Simulation summary

| formula | space group | system | theory | remark | result |
|---|---|---|---|---|---|
| InSb | - | (10-10) slab, about 12 Å thick, with Bi for the outermost Sb | PBEsol | - | electron affinity 3.76 eV |
| SnSiO4 | I41md | - | PBEsol | - | formation energy -2.13 eV/atom |
| BaSrHfTiO6 | Pmmm | - | AM05 | - | mean electron effective mass 0.63 m_e |
| shandite-type Co3Pb2S2 | - | - | r2SCAN | - | lattice constant a 5.524 Å; lattice constant c 13.82 Å |
| NiAuCu2In2 | P3m1, trigonal | - | PBEsol | - | elastic constant C33 237.3 GPa; elastic constant C44 34.21 GPa; Poisson's ratio (Hill average) 0.366; longitudinal speed of sound in a polycrystal 4.114 km/s; transverse speed of sound in a polycrystal 1.892 km/s; elastic Debye temperature 257.4 K |
| Si2GeO6 | C2, monoclinic | - | RPBE | - | mean electron effective mass 0.55 m_e |
| Sr2TiRuO6 | P4/mmm, tetragonal | N incorporated on the O sublattice (next to 2 Ru), 16.7% N | PBEsol | - | lattice constant a 5.587 Å; lattice constant c 3.784 Å; mean distance from the doped site to its 2 nearest neighbours 1.892 Å; change in volume per atom 0.041 % |
| MgY2C2 | P-6m2, hexagonal | Ag incorporated on the Mg sublattice, 1 in 7 | r2SCAN | doubtful: it includes the strain energy of another functional's geometry | substitution energy 1.46 eV |
| Sn4S5Te3 | Cm | - | PBE+D3(BJ) | - | density of states within about 0.4 eV of the Fermi level 0.200 states/eV per atom |
| GeSi3O8 | C2 | - | PBE | - | lattice constant a 7.205 Å; lattice constant b 7.202 Å; lattice constant c 7.106 Å |
| Y2Al4InGaN8 | C2/m, monoclinic | - | LDA | doubtful: it includes the strain energy of another functional's geometry | energy of mixing from YAl2InN4 and YAl2GaN4 in the P2/m structure 6.150 meV/atom |
| antifluorite Na2Te | - | (1 1 1) surface, 12.3 Å film | r2SCAN | - | ionization energy 4.29 eV |
| AlNbN2Br2 | Pm, monoclinic | atomically thin sheet, 1 layer | LDA | doubtful | ionization energy 5.80 eV |
| HfZr2TiO8 | Cmm2, orthorhombic | neutral O vacancy (site 4 of 4), 24-atom cell | PBE | doubtful: the moment doesn't fit the electron count, so bands are partly filled on this k-mesh | theoretical widest gap near the Fermi level 2.548 eV; theoretical gap between filled and empty levels 0.000 eV |
| BN | P-6m2, hexagonal | atomically thin sheet, 4 layers | GLLB-SC | - | hole mass (harmonic mean over directions) 1.254 m_e |
| GaAl3SbAs3 | Pm, monoclinic | - | WC | doubtful: the gap is so narrow that the bands may be inverted | hole mass (harmonic mean over directions) 0.169 m_e |
| MgCuSn | F-43m | Cd substituting for Mg, 1 in 8 | r2SCAN | - | density of states within about 0.4 eV of the Fermi level 0.310 states/eV per atom |
| Sn2ZrPtS4Se4 | - | neutral Sn-on-Se antisite (next to 1 Pt and 2 Sn) in a sheet, 36-atom cell | r2SCAN | doubtful | electron affinity 5.26 eV |
| TiO2 | Pnma, orthorhombic | neutral O vacancy (2-fold site), 24-atom cell, O-rich | PBEsol | doubtful: it includes the strain energy of another functional's geometry | formation energy 6.01 eV |
| wurtzite MgS | P63mc | (10-10) surface, 3.5 Å film | WC | - | electron affinity 2.60 eV |
| Pt2GeSi | Pmn21 | (010) surface, 11.6 Å film | AM05 | - | work function 4.75 eV |
| TiPdGe | P31m | Si substituting for Ge (next to 3 Pd and 6 Ti), 1 in 9 | PET-OMat-S (machine-learned potential) | - | substitution energy -0.37 eV |
| Ga2AlNAs2 | Imm2, orthorhombic | - | MS2 | - | theoretical band gap 0.00 eV |
| W2MoSi6 | C222, orthorhombic | - | r2SCAN+rVV10 | doubtful: it includes the strain energy of another functional's geometry | formation energy -0.32 eV/atom |
| anti-K2NiF4-type Ca4P2O | - | (1 0 0) surface, 11.1 Å film | PBEsol | - | mean distance to the nearest neighbour 2.495 Å; distance between the film's outermost nuclei 9.385 Å; shortest distance between two atoms 2.229 Å |
| AlVSe2Te2 | Pm, monoclinic | atomically thin sheet, 2 layers | PBE+D3(BJ) | doubtful | work function 5.23 eV |
| wurtzite InN | - | Pb incorporated on the In sublattice, 25% Pb | r2SCAN | doubtful | net spin moment of the cell 0.094 μB; largest spin moment on one atom 0.043 μB |
| beta-LiPb | - | - | PBEsol | - | density of states within about 0.2 eV of the Fermi level 0.357 states/eV per atom; mean Fermi velocity 13.56 10⁵ m/s |
| In3Se2S | - | sheet | HSE06@PBE | - | ionization energy 6.55 eV |
| CdZnCl4 | C2/m, monoclinic | atomically thin sheet, 2 layers | PBE+D3(BJ) | - | cleavage energy 0.20 J/m2 |
| SbAsI6 | R3 | - | GLLB-SC | - | theoretical band gap 3.04 eV |
| wurtzite BP | - | (10-10) surface, 5.5 Å film | PBE | doubtful: it includes the strain energy of another functional's geometry | surface energy 1.47 J/m2 |